Computed values

Task: estimate the PET-OMat-S (machine-learned potential) result for LaBi₂O₄Cl [P4/mmm].
Answer: lowest optical phonon frequency at Γ (imaginary shown as negative) 44.65 cm-1

Task: estimate the vdW-DF2 result for Ti₂NbZn [I4/mmm].
Answer: lowest optical phonon frequency at Γ (imaginary shown as negative) 144.5 cm-1